First-principles data

rutile TiO2 in P42/mnm, Li in an interstitial position (Li_{i}) / DD-RSH-CAM / d_NN(Li–O) at q = +1 1.77 Å / d_NN(Li–O) at q = 0 1.76 Å